HSE06 predicts that a neutral titanium vacancy in orthorhombic HfTi2N4 [Cmcm] (42-atom host supercell) has a density of states within about 0.4 eV of the Fermi level of 0.168 states/eV per atom.
r2SCAN+SOC predicts that a neutral copper vacancy (next to 2 In and 6 Sn) in trigonal AuCuInSn3 [P3m1] (36-atom host supercell) has a density of states within about 0.4 eV of the Fermi level of 0.400 states/eV per atom.
HSE06 gives monoclinic Au2Ag2Sn [C2/c] a density of states within about 0.4 eV of the Fermi level of 0.241 states/eV per atom.
r²SCAN predicts that a neutral platinum-on-tantalum antisite in tetragonal Ta2Pt9Ni [P4/mmm] (24-atom host supercell) has a density of states within about 0.4 eV of the Fermi level of 0.795 states/eV per atom, a spin polarisation near the Fermi level of -20.90 %, a net spin moment of the cell of 4.252 μB and a largest spin moment on one atom of 1.193 μB.
N12 gives a neutral Zr vacancy (next to 3 Se and 3 Te) in ZrPtSe2Te2 [P3m1] (36-atom cell) a density of states within about 0.4 eV of the Fermi level of 0.353 states/eV per atom.
optB88-vdW predicts that a neutral indium-on-selenium antisite (next to 1 Ge and 3 In) in rhombohedral SnGeIn4Se8 [R3m] (28-atom host supercell) has a density of states within about 0.4 eV of the Fermi level of 0.285 states/eV per atom.
HSE06 gives a neutral Ti vacancy (site 2 of 2) in Ti3CrC4 [R-3m] (32-atom cell) a density of states within about 0.4 eV of the Fermi level of 0.220 states/eV per atom, a spin polarisation near the Fermi level of 18.74 %, a net spin moment of the cell of 5.772 μB and a largest spin moment on one atom of 2.127 μB.
HSE03 predicts that Ni2H [P-3m1] (remark: doubtful: the cells may be in different spin or electronic states, so their differences needn't come from the stated change) has a density of states within about 0.4 eV of the Fermi level of 0.436 states/eV per atom, a spin polarisation near the Fermi level of -61.36 % and a largest spin moment on one atom of 0.784 μB.
PBEsol predicts that a neutral Zn-on-Pd antisite (next to 4 Mo and 8 Pd) in MoPd6Zn [P4/mmm] (32-atom cell) has a density of states within about 0.4 eV of the Fermi level of 0.603 states/eV per atom.
PBEsol predicts that monoclinic Ba3LaS4 [P2/c] has a density of states within about 0.4 eV of the Fermi level of 0.286 states/eV per atom.
r²SCAN gives a neutral palladium vacancy in cubic PdSbF6 [Fm-3m] (32-atom host supercell) a density of states within about 0.4 eV of the Fermi level of 0.452 states/eV per atom.
MS0 predicts that Ca substituting for K (14-fold site) in K3Sb2 [C2/c] (1 in 18) (remark: doubtful: the average over energy may be far from the value at the Fermi level itself, and can even change the other way) has a density of states within about 0.4 eV of the Fermi level of 0.611 states/eV per atom.
revTPSS predicts that a neutral aluminum-on-molybdenum antisite (site 3 of 3) in trigonal NbMo3Al2C2 [P3m1] (32-atom host supercell) has a density of states within about 0.4 eV of the Fermi level of 0.528 states/eV per atom.
r2SCAN-L predicts that tetragonal La2RuAgC [P4/mmm] has a density of states within about 0.4 eV of the Fermi level of 0.530 states/eV per atom.
r²SCAN gives a neutral chromium-on-niobium antisite in hexagonal Nb2Cr3Si [P6_3/mmc] (36-atom host supercell) a density of states within about 0.4 eV of the Fermi level of 0.562 states/eV per atom.
r²SCAN gives Ta3NbCo12 [Im-3m] a density of states within about 0.4 eV of the Fermi level of 0.838 states/eV per atom and an energy of mixing from TaCo3 and NbCo3 in the Pm-3m structure of 0.195 meV/atom.